Calculated properties

Crystal & Symmetry & System & Method & Remark & Result \\
\hline
CoNiCu$_{3}$Al$_{5}$(110) slab & P4mm & 4.1 Å film & HSEsol & - & net magnetic moment μ 0.17 Bohr magnetons per atom \\
Mo2Ru4CuAl & R-3m & - & r2SCAN+D3(BJ)+SOC & - & mean density of states in a window of roughly ±0.2 eV centred on E$_{F}$ 0.230 states/eV per atom \\
MgSc5Se6 & C2/m & (010) surface, 17.2 Å film & GAM & - & computed band-gap energy 0.00 eV \\
InGa$_{2}$P$_{3}$ & Pmn2$_{1}$ & neutral indium-on-gallium antisite (site 2 of 2), 24-atom cell & r²SCAN & - & mean radial displacement of the defect's first coordination shell (positive outward) 0.134 angstrom; largest displacement of a host atom 0.147 angstrom \\
BaH$_{2}$TeO$_{2}$F$_{4}$(100) slab & Pmn2$_{1}$ & 8.2 Å film & PBEsol+D3(BJ) & - & electron affinity χ 2.14 eV \\
Pt$_{3}$Au$_{2}$Cu$_{4}$(100) slab & C2/m & 8.0 Å film & r²SCAN & - & mean density of states in a window of roughly ±0.2 eV centred on E$_{F}$ 0.514 states/eV per atom \\
ZrRh$_{3}$Zn$_{2}$ & P$\bar{3}$m1 & substitutional vanadium on the zirconium site, 1 in 6 & r²SCAN & - & lattice constant a 4.346 angstrom; cell length c 10.60 angstrom; mean dopant–neighbour distance over the 14 closest atoms 2.799 angstrom; change in cell volume per atom -1.527 % \\
L12 AuCu$_{3}$ & Pm$\bar{3}$m & substitutional silver on the gold site, 1 in 8 & r²SCAN & - & substitutional energy 0.55 eV \\
Ir$_{2}$Si & Pnma & substitutional platinum on the iridium site (site 1 of 2), 1 in 16 & MS0 & doubtful: it includes the strain energy of another functional's geometry & substitutional energy -0.02 eV \\
SrCuSi$_{3}$ & I4mm & substitutional indium on the silicon site (5-fold site), 1 in 27 & r²SCAN & - & lattice constant a 4.282 angstrom; cell length c 9.936 angstrom; mean dopant–neighbour distance over the 5 closest atoms 2.732 angstrom; change in cell volume per atom 1.703 % \\
Ca$_{2}$Pd$_{6}$As$_{3}$ & P$\bar{6}$2m & - & SevenNet-0 (machine-learned potential) & - & atomic volume 19.1 A^3/atom \\
SnC$_{5}$Si$_{2}$ & I$\bar{4}$ & - & SevenNet-0 (machine-learned potential) & - & atomic volume 10.3 A^3/atom \\
zinc metasilicate ilmenite & - & substitutional platinum on the zinc site, 25% Pt & MVS & - & total magnetization of the cell 1.998 Bohr magnetons; largest single-site spin moment (m$_{max}$) 1.522 Bohr magnetons \\
Mn$_{5}$Fe$_{3}$Co$_{4}$Sn$_{2}$Si$_{2}$ & I$\bar{4}$2m & - & r²SCAN & doubtful: it includes the strain energy of another functional's geometry & alloy formation enthalpy from the P$\bar{4}$m2 parent compounds Mn$_{4}$Co$_{2}$SnSi and Fe$_{4}$Co$_{2}$SnSi 6.122 meV per atom \\
MoMnCo$_{2}$ & P4/mmm & neutral molybdenum monovacancy, 32-atom cell, from the pure elements & r²SCAN & doubtful & energy of formation 2.84 eV \\
IrPt2 & P-3m1 & Fe substituting for Ir, 1 in 9 & SCAN+rVV10 & doubtful: it includes the strain energy of another functional's geometry & substitutional energy -1.38 eV \\
TiTaB$_{3}$ & Cmcm & - & HISS & - & mean density of states in a window of roughly ±0.4 eV centred on E$_{F}$ 0.139 states/eV per atom \\
ordered Ga$_{0.6}$Al$_{0.4}$P(010) slab & Imm2 & 9.6 Å film & mBEEF & - & computed band-gap energy 1.48 eV \\
MgBi$_{2}$F$_{12}$ & P$\bar{1}$ & atomically thin sheet, 1 layer & rVV10 & - & enthalpy of formation -2.23 eV/atom \\
ordered Sc$_{0.5}$In$_{0.25}$Al$_{0.25}$N & Cmmm & - & LAK & - & computed largest gap near E$_{F}$ 1.571 eV; computed occupied-unoccupied gap 1.571 eV \\
Sr$_{2}$PtZn$_{3}$Ga$_{4}$ & P$\bar{4}$m2 & neutral strontium monovacancy, 30-atom cell & rVV10 & - & mean density of states in a window of roughly ±0.4 eV centred on E$_{F}$ 0.442 states/eV per atom \\
ordered FeSi$_{4}$As$_{1.5}$P$_{2.5}$ & P1 & - & HSE06 & - & median optical excitation energy 4.788 eV \\
ScTiAg$_{4}$ & P4/mmm & substitutional platinum on the silver site (next to 5 Ag, 4 Sc and 1 Ti), 1 in 16 & HSE06 & - & substitutional energy -2.03 eV \\
FePd$_{5}$ & Cmmm & - & r²SCAN & - & net magnetic moment μ 0.86 Bohr magnetons per atom \\
SrSnTeO$_{6}$ & P312 & - & PBEsol & - & hole effective mass m$_{h}$* harmonically averaged over directions 4.043 m₀; Hill-averaged shear modulus G$_{H}$ 45.30 GPa; Hill-averaged Young's modulus 117.2 GPa; elastic constant C$_{11}$ 214.4 GPa; elastic constant C$_{12}$ 103.9 GPa \\
Y$_{4}$HfN$_{5}$(110) slab & I4/m & 16.0 Å film & PBEsol & - & workfunction 1.51 eV \\
CsRb2Au3SbAs & Cm & - & HSE06 & - & strong-absorption onset (α = 10 μm⁻¹) 2.282 eV; reflectance R at λ = 589 nm 34.34 %; refractive index n (λ = 589 nm) 3.812; imaginary refractive index (589 nm) 0.258; refractive index n (λ = 193 nm) 1.280; imaginary refractive index (193 nm) 1.306 \\
HfVSe$_{4}$ & P2$_{1}$/m & - & r2SCAN+D3(BJ) & - & mean density of states in a window of roughly ±0.4 eV centred on E$_{F}$ 0.398 states/eV per atom; spin polarisation of the electronic states near the Fermi level 67.73 %; largest single-site spin moment (m$_{max}$) 1.367 Bohr magnetons \\
Zn$_{3}$S$_{2}$Se & P6$_{3}$mc & substitutional cadmium on the zinc site (next to 3 S and 1 Se), 1 in 24 & PBEsol & - & substitutional energy 0.39 eV \\
Mg2CrCo3S8 & R-3m & neutral Mg vacancy, 28-atom cell, from the pure elements & HSE06 & not the ground state; doubtful: it includes the strain energy of another functional's geometry & energy of formation 5.16 eV \\
SnCSi6 & I212121 & - & PBEsol & doubtful: the cell and its end members may not have kept one structure & alloy formation enthalpy from the P$\bar{4}$m2 parent compounds CSi$_{3}$ and SnSi$_{3}$ 34.14 meV per atom \\
ordered MgHf$_{0.5}$Zr$_{1.5}$N$_{3}$(010) slab & C2/m & 9.5 Å film & r²SCAN & - & nearest-neighbor distance averaged over all atoms 2.149 angstrom; slab thickness between the outermost nuclei 7.851 angstrom; minimum atomic pair distance r$_{min}$ 2.107 angstrom \\